zincblende AlP, vacant P lattice site, charge +3, defect conc. 1E20 cm-3, w/o free-carrier scattering by HSE06 (partly with r²SCAN force constants) + T-matrix and Boltzmann transport (remark: the same calculation in r2SCAN missed its lab check on dopants that give free carriers; the defect's scattering is probably a little low; a lower structure may have been missed; this charge state may not be the stable one) -> mean defect scattering rate of 1 THz phonons 0.82 ns⁻¹, mean defect scattering rate of 1.5 THz phonons 4.7 ns⁻¹, mean defect scattering rate of 2 THz phonons 17 ns⁻¹, mean defect scattering rate of 3 THz phonons 140 ns⁻¹, mean defect scattering rate of 4 THz phonons 190 ns⁻¹, mean defect scattering rate of 6 THz phonons 150 ns⁻¹
gaseous InClBr2⁻, doublet, anion of: dibromochloroindium by ωB97X-D3(BJ) -> In–Cl distance 2.427 Å, In–Br interatomic distance (central atom to ligand) 2.568 Å, angle between two In–Br bonds 108 deg, Br–In–Cl interatomic angle 107 deg